Simulation summary

| formula | space group | case | theory | remark | result |
|---|---|---|---|---|---|
| Ni5S5O3 | Cm, #8 | - | DFT-r2SCAN | - | cell volume per atom 13 Å^3/atom |
| Y3CoTe | P21/m | (110) surface, 13.8 Å film | DFT-PBEsol | - | average nearest-neighbour interatomic distance 2.739 Å; distance between the top and bottom atomic planes of the slab 13.14 Å; minimum atomic pair distance r_min 2.338 Å |
| Sc6AlN7 (scandium aluminum nitride) | R-3, #148 | neutral N vacancy defect (next to 1 Al and 5 Sc), 28-atom cell, chemical potentials of the pure elements | DFT-HSE06 | doubtful: it includes the strain energy of another functional's geometry | E_f 3.7 eV |
| BaIn2Ir4Sn4 | I-42m | - | DFT-PBEsol | without LO-TO splitting | highest-frequency Γ mode without LO–TO splitting 235 cm⁻¹ |
| rocksalt zirconium(III) nitride | - | (001) face, slab thickness = 20.5 Å | SevenNet-0 (machine-learned potential) | - | surface energy σ 1.1 J m-2 |
| Al4Ti3C6 | R-3m | Zr substituting for Ti (site 2 of 2), 1 in 12 | DFT-r2SCAN | - | density of electronic states g(E) within roughly 0.4 eV on either side of the Fermi level 0.154 states/eV per atom |
| Zr5Se2S2 | C2/m, #12 | - | SOGGA11 | doubtful: it includes the strain energy of another functional's geometry | formation energy per atom -1.3 eV per atom |
| BiAsSe3 | R3m, #160 | - | rVV10 | - | calculated Eg (direct) 0.260 eV |
| YWC2 (yttrium tungsten carbide) | Pnma, #62 | C-site S (next to 2 W), substituted fraction x = 1/16 | HSEsol | - | density of electronic states g(E) within roughly 0.4 eV on either side of the Fermi level 0.243 states/eV per atom |
| ordered In0.125Ga0.625Al0.25N | P-4m2, #115 | N-site P (next to 1 Al and 3 Ga), substituted fraction x = 1/16 | DFT-HSE06 | - | calculated largest gap near EF 2.359 eV; calculated electronic gap between occupied and empty levels 2.359 eV |
| Ta-V-Ru compound Ta2VRu5 | Pbam, #55 | (100) face, slab thickness = 5.3 Å | DFT-HSE06 | - | density of electronic states g(E) within roughly 0.2 eV on either side of the Fermi level 0.548 states/eV per atom |
| Mg-Ga-Sn compound Mg14GaSn | Amm2, #38 | neutral interstitial H atom, supercell size: 32 atoms | optB86b-vdW | - | density of electronic states g(E) within roughly 0.4 eV on either side of the Fermi level 0.383 states/eV per atom |